ZnTe (zinc telluride), Ta<sub>Zn</sub> by hybrid DFT (HSE06) => d<sub>min</sub>(Ta–Te), q = +2 2.66 Å, off-center distance of the Ta dopant, charge state +2 0.07 Å, d<sub>min</sub>(Ta–Te), q = +1 2.71 Å, off-center distance of the Ta dopant, charge state +1 0.06 Å, d<sub>min</sub>(Ta–Te), q = 0 2.71 Å, off-center distance of the Ta dopant, charge state 0 0.18 Å